| crystal | space group | system | theory | remark | result |
|---|---|---|---|---|---|
| monoclinic HfO2 | P21/c | F on O's site next to Si on Hf's site, charge +1, on the O site with 3 Hf at 2.04 to 2.14 Å | r2SCAN meta-GGA | such values missed their lab check | O 1s EB(defective) − EB(pristine) in the initial-state picture for an atom 3.2 Å from the defect centre 0.23 eV; O 1s EB(defective) − EB(pristine) in the initial-state picture for an atom 3.4 Å from the defect centre 0.12 eV; O 1s EB(defective) − EB(pristine) in the initial-state picture for an atom 3.6 Å from the defect centre 0.06 eV; O 1s EB(defective) − EB(pristine) in the initial-state picture for an atom 3.7 Å from the defect centre 0.21 eV; initial-state O 1s ΔBE referenced to the defect-free host (1 atom, distance to defect center 3.8 Å, algebraic minimum over 2 nonequivalent sites at that distance) 0.12 eV; initial-state O 1s core-level binding energy shift relative to the pristine crystal for an atom 3.8 Å from the defect center (higher value of 2 inequivalent site types at that distance) 0.19 eV |
| quartz (SiO₂) | P3₂21 | P–O defect pair (P_Si–Oᵢ), charge state -1 | r2SCAN meta-GGA | such values missed their lab check | O 1s EB(defective) − EB(pristine) in the initial-state picture for an atom 3.0 Å from the defect centre -1.41 eV; O 1s EB(defective) − EB(pristine) in the initial-state picture for an atom 3.2 Å from the defect centre -0.77 eV; O 1s EB(defective) − EB(pristine) in the initial-state picture for an atom 3.3 Å from the defect centre -0.85 eV; O 1s EB(defective) − EB(pristine) in the initial-state picture for an atom 3.6 Å from the defect centre -0.96 eV; O 1s EB(defective) − EB(pristine) in the initial-state picture for an atom 3.7 Å from the defect centre -1.83 eV |
| alpha-Al2O3 | R-3c | Cl on O's site next to Si on Al's site, charge 0 | r2SCAN meta-GGA | such values missed their lab check | initial-state O 1s core-level binding-energy shift relative to the perfect crystal, averaged over 2 atoms 1.7 Å from the defect center 0.87 eV; O 1s EB(defective) − EB(pristine) in the initial-state picture for an atom 2.2 Å from the defect centre 0.88 eV; initial-state O 1s core-level binding-energy shift relative to the perfect crystal, averaged over 2 atoms 2.4 Å from the defect center -1.12 eV; O 1s EB(defective) − EB(pristine) in the initial-state picture for an atom 2.8 Å from the defect centre 0.17 eV; O 1s EB(defective) − EB(pristine) in the initial-state picture for an atom 3.4 Å from the defect centre -0.29 eV; initial-state O 1s core-level binding-energy shift relative to the perfect crystal, averaged over 2 atoms 3.7 Å from the defect center -0.39 eV |